Computed values

| compound | symmetry | case | functional | remark | density of electronic states g(E) within roughly 0.4 eV on either side of the Fermi level [states/eV per atom] |
|---|---|---|---|---|---|
| HfNiGe | Pnma, #62 | - | GGA-PBEsol | doubtful: the average over energy may be far from the value at the Fermi level itself, and can even change the other way | 0.397 |
| NbPt₄Se₈Te₂ | P3m1, #156 | at 2 GPa | DFT-LDA | - | 0.376 |
| YSi2 | C2/c | on the lattice of NpSi2 | r²SCAN | - | 0.409 |
| In₄B₃N₂As₅ | R3m, #160 | - | GGA-PBEsol | - | 0.313 |